First-principles data

| compound | space group | system | functional | remark | result |
|---|---|---|---|---|---|
| clean W(110) | - | Mo atom (in C5MoO5; bonded to 5 C, and to 4 W of the surface) of the adsorbed product of the step Mo(CO)6 → Mo(CO)5* + CO*, at a coverage of 0.88/nm² | RPBE ΔSCF on r2SCAN+rVV10 geometries | its lab check passed, but had no case like this; its calibration, in a metal, may not carry over; the product may have lower forms; less sure for a transition metal in a compound | Mo 3d5/2 binding energy (referenced to the Fermi level, calibrated to one measured line) 227.65 eV |
| clean NiAl(110) slab | - | O atom (bonded to 2 Al and Ni of the surface) of reacted N2O (split into N2 (on Ni) and O (on Al and Ni)), at a coverage of 1.08/nm² | PBEsol ΔSCF on r2SCAN+rVV10 geometries | its lab check passed, but had no case like this; other products may be lower | O 1s binding energy (referenced to the Fermi level, calibrated to one measured line) 529.99 eV |
| L12 Mg$_{3}$In | Pm-3m | grain-boundary-free, perfectly rough surfaces (p = 0), orientationally averaged | r2SCAN + a Boltzmann size-effect model | not checked against measurements; its bulk resistivity comes from a calculation that missed its lab check | resistivity of a 5 nm wide square wire at 295 K 25.1 μΩ cm; resistivity of a 10 nm wide square wire at 295 K 15.6 μΩ cm; resistivity of a 20 nm wide square wire at 295 K 10.7 μΩ cm; resistivity of a 50 nm wide square wire at 295 K 7.84 μΩ cm |
| hydroxylated monoclinic HfO2(-111), with 2.3 terminal OH and 2.3 bridging OH per nm² | - | band of the O-H stretch of hydrogen-bonded OH bonded to two Hf (the lower in wavenumber of 2 such; one mode per cell) at the reacting site after the step O-H* + MoO2Cl2 → O-MoO2Cl* + HCl, 1.3 nm² cell | r2SCAN+rVV10 | such values missed their lab check in r2SCAN+rVV10; the product may have lower forms | ω$_{harm}$ 3248 cm⁻¹; harmonic wavenumber ν̃ of the deuterated analogue (D instead of H) 2368 cm⁻¹ |